Simulation summary

[TASK on r²SCAN geometries] Zn2SnO4 (P4122) with Ta on 12.5% of the Zn sites (3.1×10²¹ cm⁻³), periodic array of neutral dopants, site beside 6 O, at the undoped r2SCAN lattice, site symmetry 1, no spin-orbit coupling (remark: not checked against measurements; its carriers are neither clearly free nor bound): theoretical first moment of the lowest minority-spin in-gap impurity band above the VBM = 0.25 eV, theoretical bottom of the lowest minority-spin impurity band in the gap, above the valence band edge = 0.12 eV, theoretical top of the lowest minority-spin impurity band in the gap above the valence band edge = 0.37 eV, occupied fraction of the lowest minority-spin defect band inside the band gap = 100 %, fraction on Ta of the lowest minority-spin impurity band in the gap = 1 %, percentage of the lowest-energy minority-spin dopant-induced gap band residing on atoms next to tantalum = 10 %